SiSeS (space group Ima2) by PBE+D3(BJ) → energy of mixing ΔE_mix (reference states: SiSe₂ and SiS₂, both in space group Ibam) 4.295 meV/atom